{"compound": "unsupported (1̄11) nanosheet comprising 8 cationic layers of m-Hf₀.₅Zr₀.₅O₂ (P21/c)", "system": "Hf and Zr in alternate planes, with 4 H2O taken up on each face per 44 Å² cell", "method": "r²SCAN+rVV10", "remark": "not checked against measurements; some molecules are loosely bound and turn easily; sensitive to the arrangement of H", "mean QTAIM charge of the cations in cation plane 7 from the surface with the higher vacuum level [e]": 2.67, "mean QTAIM charge of the cations in cation plane 8 from the surface with the higher vacuum level [e]": 2.67}
{"compound": "freestanding ZrO₂ membrane with (101) faces and 7 cation layers, derived from the centrosymmetric Pbcn polymorph", "system": "indexed on a 5.0 × 5.6 × 5.2 Å cell, bare", "method": "r²SCAN+rVV10", "remark": "not checked against measurements; the Pbcn crystal isn't quite a minimum", "mean QTAIM charge of the cations in cation plane 7 from the surface with the higher vacuum level [e]": 2.60}